DFT results

r2SCAN+rVV10 run on Ni3GaAs3 (space group P21/m) finished: density = 7.62 g/cm³, cohesive energy = 4.12 eV/atom, states at Fermi level = 0.376 per eV per atom
r2SCAN+rVV10 run on YNbPd2Se5 (space group Pmm2) finished: volume = 22.4 Å³/atom
r²SCAN run on ZrTi2Si (space group Cmcm) finished: formation energy = -0.55 eV/atom
r²SCAN run on Zr2Nb6Mn9Be2 (space group P-6m2), no spin finished: volume = 13.7 Å³/atom
r2SCAN+rVV10 run on TlSbSe2 (space group P21/m) finished: magnetic moment = 0.00 μB/atom
r²SCAN run on CaAuGaO4 (space group R3m) finished: magnetic moment = 0.00 μB/atom
r²SCAN run on Ir2NbGa (space group I4/mmm) finished: magnetic moment = 0.00 μB/atom
r2SCAN+U run on Fe3ScO6 (space group Pna21) finished: density = 4.60 g/cm³, energy above competing phases = 57 meV/atom
r2SCAN+D4 run on As2Te3 (space group Cmc21), (010) surface finished: surface energy = 0.20 J/m2
PBEsol+DMFT at 600 K with a fixed double counting run on Cr4Pd (space group I4/mmm), double counting: fixed, bands: pbesol, kelvin: 600 finished: magnetic ions' share of the states at the poorer edge of the gap by DMFT, taken as 0 if there is no gap or a wide band sets it = 0.00 %
r2SCAN+rVV10 run on SnGeSe2 (space group Pmc21) finished: shear modulus = 21 GPa, Young's modulus = 50 GPa
r²SCAN run on K8Os3Nb5O24 (space group Pm-3m) finished: density = 5.80 g/cm³, energy above competing phases = 5 meV/atom, cohesive energy = 5.57 eV/atom
r2SCAN+rVV10 run on Hf2WO7 (space group P21/c) finished: magnetic moment = 0.00 μB/atom
r²SCAN run on Mg2Fe2Se5 (space group C2/m) finished: density = 4.82 g/cm³, energy above competing phases = 118 meV/atom, cohesive energy = 3.57 eV/atom
r²SCAN run on CdBe2O3 (space group P61) finished: density = 5.12 g/cm³, energy above competing phases = 125 meV/atom, cohesive energy = 5.14 eV/atom
r²SCAN run on TiW2Fe (space group Fm-3m), (331) surface finished: surface energy = 2.74 J/m2